First-principles data

formula & space group & system & method & remark & result \\
\hline
monoclinic ordered Na$_{0.4}$K$_{0.6}$Br & C2/m, no. 12 & on the lattice of Na2Tl3Br5 & GW (G0W0 from r2SCAN) & - & calculated energy band gap 6.85 eV \\
tetragonal Ba$_2$IrZnN & P4/mmm, no. 123 & +2% uniaxial strain along [110], other dimensions held & r2SCAN & - & calculated energy band gap 0.00 eV \\
rhombohedral ordered Mg$_{0.8}$Cd$_{0.2}$Se & R3m, no. 160 & - & TM & - & ΔE$_f$ -1.10 eV atom⁻¹ \\
rhombohedral Y$_2$PdTe & R3m, no. 160 & - & rev-vdW-DF2 & - & mean atomic volume 27.2 A^3/atom \\
Ta6MoRh & Cmmm & - & PBEsol & - & ΔE$_f$ -0.19 eV atom⁻¹ \\
rhombohedral Ta$_2$W$_4$Nb & R$\bar{3}$m, no. 166 & - & PET-MAD-S 1.6 (machine-learned potential) & - & ΔE$_f$ -0.06 eV atom⁻¹ \\
Ca2LaY & P4mm & - & r2SCAN & doubtful & basal-plane resistivity due to electron-phonon scattering at 300 K 190.5 μΩ·cm; 300 K lattice-scattering resistivity along c 156.4 μΩ·cm; electron-phonon mass enhancement parameter λ 1.174; electronic mean free path ℓ at 300 K 2.135 nm \\
Zn5Se4Te & I-4m2 & +2% biaxial strain in the (100) plane & Stillinger-Weber (force field) & - & total energy per atom referenced to zero strain 7.451 meV/atom; average in-plane normal stress (+ tensile, − compressive) 2.433 GPa \\